We ran r2SCAN-D4//ωB97X-D3(BJ) on the gas-phase dissociation In(dmae) → In + dmae (dmae: 2-dimethylaminoethoxo) (remark: not checked against measurements) and found that its BDE at 0 K is 3.54 eV.
When a pair made of a missing Si atom and the H interstitial in zinc-blende SiGe (an ordered alloy, charge -1, spin 1, about C3v symmetry, nucleus: Ge with 3 Si at 2.40 to 2.43 Å and 1 H at 2.74 Å, with the most spin, mean of 3 alike) is calculated with DD-PBE0 on HSE06 geometries (remark: the isotropic part lacks core polarization), the a_iso(⁷³Ge) is -90.9 MHz and the uniaxial part (A∥ − A_iso)/2 of the Ge-73 hyperfine tensor is -6.03 MHz.